bilayer WSSe with the Se–Se interface (S–W–Se/Se–W–S) and AbA BcB stacking, under -2% biaxial strain, stacking listed bottom to top, anions in uppercase by HSE06 on r2SCAN+rVV10 geometries (remark: not checked against measurements) → valence band splitting at the K point (top two bands) 35 meV, electrostatic potential offset Δφ of the upper layer relative to the lower (averaged over atomic positions) -25.4 mV